DFT results

Task: estimate the optB88-vdW result for V₈Se₃S (I4mm) (remark: doubtful: it includes the strain energy of another functional's geometry).
Answer: enthalpy of mixing ΔH_mix from the P4/nmm end members V₂S and V₂Se -0.539 meV/atom